{"compound": "platinum disulphide", "system": "sheet", "method": "PBEsol+U+SOC", "electron affinity [eV]": 4.55}
{"compound": "Al₂SiS (110)", "space_group": "I-42d, no. 122", "system": "11.7 Å thick film", "method": "PBEsol", "electron affinity [eV]": 4.54}
{"compound": "WReS₄", "space_group": "P-1, no. 2", "system": "sheet, 2-layer", "method": "rev-vdW-DF2", "electron affinity [eV]": 5.77}
{"compound": "TlOCl", "system": "Br substituting for Cl in a sheet, 1 in 8", "method": "HSE06", "remark": "doubtful", "electron affinity [eV]": 6.06}
{"compound": "RbCdInCl₆ (11-20)", "space_group": "P312, no. 149", "system": "6.7 Å thick film", "method": "LDA", "electron affinity [eV]": 4.37}
{"compound": "InGa₃Al₂N₆ (100)", "space_group": "C2, no. 5", "system": "14.4 Å thick film", "method": "HSE06", "electron affinity [eV]": 3.66}
{"compound": "In3GaN2As2", "space_group": "Cm", "system": "(010) surface, 3.8 Å film", "method": "HISS", "electron affinity [eV]": 3.33}
{"compound": "Pb₂CdSe₂Te (010)", "space_group": "Immm, no. 71", "system": "12.1 Å thick film", "method": "MS-B86bl", "electron affinity [eV]": 3.87}